{"compound": "orthorhombic Ca2Fe2Cu", "space_group": "Immm", "method": "WC", "remark": "not the ground state", "density of states within about 0.2 eV of the Fermi level [states/eV per atom]": 1.058, "spin polarisation near the Fermi level [%]": -59.22, "largest spin moment on one atom [μB]": 2.216}